1. Ga1 O1 Zr3(001) surface [Cmcm, No. 63], Zr termination above O: r²SCAN work function Φ 3.38 eV
2. La1 Pd5 Si2(011) surface [Immm, No. 71], a half-occupied layer of La termination above Pd: r²SCAN work function Φ 3.35 eV
3. Ge12 La1 Pt4(211) surface [Im-3, No. 204], Ge termination above Ge and Ge: r²SCAN work function Φ 4.69 eV
4. Pt1 Sn2 Sr2(20-1) surface [C2/m, No. 12], Sr termination above Sr and Sn: r²SCAN work function Φ 2.42 eV
5. Ca2 Ni4 P3 Zn1(001) surface [P-4m2, No. 115], a half-occupied layer of Ni termination above ZnP: r²SCAN work function Φ 4.25 eV
6. C1 N4 Ti5(001) surface [Immm, No. 71], a half-occupied layer of TiN termination above TiN and TiC: r²SCAN work function Φ 2.84 eV
7. Cu1 Fe1 Pt2(001) surface [P4/mmm, No. 123], a half-occupied layer of FeCu termination above 2 Pt: r²SCAN work function Φ 4.09 eV
8. Al1 C1 Zr3(010) surface [Cmcm, No. 63], a half-occupied layer of Al termination above 2 Zr: r²SCAN work function Φ 3.82 eV